{"compound": "α-quartz GeO2", "space_group": "P3121", "system": "F on O's site, charge 0, spin 1/2, about C1 symmetry, nucleus: Ge with 3 O at 1.77 to 1.78 Å, with the most spin", "method": "HSE06", "remark": "this charge is never the stable one", "⁷³Ge quadrupolar coupling constant [MHz]": -10.6, "η": 0.41, "integrated spin magnetization in the atom's Voronoi volume [electrons]": 0.491, "spin-up minus spin-down s occupation in the atom's PAW sphere [electrons]": 0.210, "p-orbital spin population in the atom's PAW sphere [electrons]": 0.158, "d-orbital spin population in the atom's PAW sphere [electrons]": 0.007}